BaGa4O7 in Pmn21 | r²SCAN | S11 at 0 K 14.2 1/TPa | S22 at 0 K 14.7 1/TPa | S33 at 0 K 14.8 1/TPa | S12 at 0 K -3.93 1/TPa | S13 at 0 K -2.37 1/TPa | S23 at 0 K -2.91 1/TPa
6H-ZnS | r²SCAN | sum of the 0 K compliance matrix elements S11 and S12 6.26 1/TPa | S13 at 0 K -1.89 1/TPa | S33 at 0 K 8.01 1/TPa
NdIr2B2 in #70 | r²SCAN | S11 at 0 K 16.2 1/TPa | S22 at 0 K 4.33 1/TPa | S33 at 0 K 12.5 1/TPa | S12 at 0 K -3.13 1/TPa | S13 at 0 K -11.1 1/TPa | S23 at 0 K 0.21 1/TPa
Sr2Zr7O16 in #148 | r²SCAN | sum of the 0 K compliance matrix elements S11 and S12 3.07 1/TPa | S13 at 0 K -1.18 1/TPa | S33 at 0 K 4.04 1/TPa
chalcopyrite ZnSnP2 in I-42d | r²SCAN | sum of the 0 K compliance matrix elements S11 and S12 8.81 1/TPa | S13 at 0 K -4.13 1/TPa | S33 at 0 K 12.7 1/TPa
GdTa7O19 in P-6c2 | r²SCAN | sum of the 0 K compliance matrix elements S11 and S12 2.22 1/TPa | S13 at 0 K -0.56 1/TPa | S33 at 0 K 2.81 1/TPa
Ti3VC4 in #65 | r²SCAN | S11 at 0 K 2.08 1/TPa | S22 at 0 K 2.01 1/TPa | S33 at 0 K 2.08 1/TPa | S12 at 0 K -0.39 1/TPa | S13 at 0 K -0.45 1/TPa | S23 at 0 K -0.39 1/TPa
hcp Sc | r²SCAN | sum of the 0 K compliance matrix elements S11 and S12 7.22 1/TPa | S13 at 0 K -1.40 1/TPa | S33 at 0 K 8.97 1/TPa
BaZnGe in #194 | r²SCAN | sum of the 0 K compliance matrix elements S11 and S12 9.99 1/TPa | S13 at 0 K -3.39 1/TPa | S33 at 0 K 16.0 1/TPa
BaLu2O4 in Pnma | r²SCAN | S11 at 0 K 5.77 1/TPa | S22 at 0 K 4.26 1/TPa | S33 at 0 K 5.92 1/TPa | S12 at 0 K -0.84 1/TPa | S13 at 0 K -2.00 1/TPa | S23 at 0 K -1.35 1/TPa
Hf2Ge in #140 | r²SCAN | sum of the 0 K compliance matrix elements S11 and S12 3.43 1/TPa | S13 at 0 K -1.05 1/TPa | S33 at 0 K 4.51 1/TPa
YSn2 in #63 | r²SCAN | S11 at 0 K 13.4 1/TPa | S22 at 0 K 15.9 1/TPa | S33 at 0 K 11.0 1/TPa | S12 at 0 K -4.65 1/TPa | S13 at 0 K -4.72 1/TPa | S23 at 0 K -2.39 1/TPa
BeGeSb2 in I-42d | r²SCAN+rVV10 | sum of the 0 K compliance matrix elements S11 and S12 9.12 1/TPa | S13 at 0 K -3.48 1/TPa | S33 at 0 K 12.7 1/TPa
Ba2S3 in #109 | r²SCAN+rVV10 | sum of the 0 K compliance matrix elements S11 and S12 18.7 1/TPa | S13 at 0 K -6.88 1/TPa | S33 at 0 K 16.9 1/TPa
NiAs-type AlAs in P63/mmc | r²SCAN | sum of the 0 K compliance matrix elements S11 and S12 5.37 1/TPa | S13 at 0 K -1.56 1/TPa | S33 at 0 K 6.58 1/TPa
Al7C3N3 in P63mc | r²SCAN | sum of the 0 K compliance matrix elements S11 and S12 2.26 1/TPa | S13 at 0 K -0.36 1/TPa | S33 at 0 K 2.61 1/TPa
ordered MoSe1.5S0.5 in #156 | r²SCAN+rVV10 | sum of the 0 K compliance matrix elements S11 and S12 4.20 1/TPa | S13 at 0 K -0.96 1/TPa | S33 at 0 K 21.7 1/TPa
BaHf(BO3)2 in #167 | r²SCAN | sum of the 0 K compliance matrix elements S11 and S12 4.70 1/TPa | S13 at 0 K -3.55 1/TPa | S33 at 0 K 16.5 1/TPa
hcp Co in #194 | r²SCAN | sum of the 0 K compliance matrix elements S11 and S12 2.08 1/TPa | S13 at 0 K -0.68 1/TPa | S33 at 0 K 3.03 1/TPa
kesterite-type Cu2ZnSnS4 | r²SCAN | sum of the 0 K compliance matrix elements S11 and S12 11.7 1/TPa | S13 at 0 K -7.22 1/TPa | S33 at 0 K 18.7 1/TPa
TaPd in #129 | r²SCAN | sum of the 0 K compliance matrix elements S11 and S12 3.41 1/TPa | S13 at 0 K -2.02 1/TPa | S33 at 0 K 5.84 1/TPa
FeB-type TiB | r²SCAN | S11 at 0 K 2.55 1/TPa | S22 at 0 K 1.95 1/TPa | S33 at 0 K 2.53 1/TPa | S12 at 0 K -0.34 1/TPa | S13 at 0 K -0.60 1/TPa | S23 at 0 K -0.18 1/TPa
C49 TiSi2 | r²SCAN | S11 at 0 K 4.15 1/TPa | S22 at 0 K 5.68 1/TPa | S33 at 0 K 3.61 1/TPa | S12 at 0 K -0.94 1/TPa | S13 at 0 K -1.13 1/TPa | S23 at 0 K -0.71 1/TPa
β-PbO2 | r²SCAN | sum of the 0 K compliance matrix elements S11 and S12 6.60 1/TPa | S13 at 0 K -2.99 1/TPa | S33 at 0 K 6.41 1/TPa
Mn7Pd9 in #139 | r²SCAN | sum of the 0 K compliance matrix elements S11 and S12 6.79 1/TPa | S13 at 0 K -4.06 1/TPa | S33 at 0 K 9.69 1/TPa
Gd3ScO6 in #148 | r²SCAN | sum of the 0 K compliance matrix elements S11 and S12 4.88 1/TPa | S13 at 0 K -2.93 1/TPa | S33 at 0 K 8.79 1/TPa
Ru2B3 in #194 | r²SCAN | sum of the 0 K compliance matrix elements S11 and S12 1.63 1/TPa | S13 at 0 K -0.32 1/TPa | S33 at 0 K 1.36 1/TPa
hexagonal Li2O2 in #194 | r²SCAN | sum of the 0 K compliance matrix elements S11 and S12 4.50 1/TPa | S13 at 0 K -0.26 1/TPa | S33 at 0 K 5.52 1/TPa
Nb3S4 in #176 | r²SCAN | sum of the 0 K compliance matrix elements S11 and S12 8.10 1/TPa | S13 at 0 K -3.13 1/TPa | S33 at 0 K 7.66 1/TPa
FeGa3 in #136 | r²SCAN | sum of the 0 K compliance matrix elements S11 and S12 4.91 1/TPa | S13 at 0 K -2.49 1/TPa | S33 at 0 K 8.84 1/TPa
AgGaSeS in #24 | r²SCAN | S11 at 0 K 29.8 1/TPa | S22 at 0 K 25.4 1/TPa | S33 at 0 K 34.0 1/TPa | S12 at 0 K -9.20 1/TPa | S13 at 0 K -13.9 1/TPa | S23 at 0 K -13.1 1/TPa
GdGaO3 in #62 | r²SCAN | S11 at 0 K 5.37 1/TPa | S22 at 0 K 5.11 1/TPa | S33 at 0 K 4.50 1/TPa | S12 at 0 K -1.92 1/TPa | S13 at 0 K -1.50 1/TPa | S23 at 0 K -1.45 1/TPa